We ran DFT-r2SCAN on HfCu2Zn (space group P63/mmc, #194) and found that its ⟨ε_2^inter⟩ (800–2500 nm) is 26. When Ba3YSb3 (space group C2/c, #15) is calculated with r2SCAN+rVV10, the principal EFG component V_zz at the Y site is 3.40 ×10²¹ V/m² and the EFG asymmetry parameter η at the Y site is 0.07.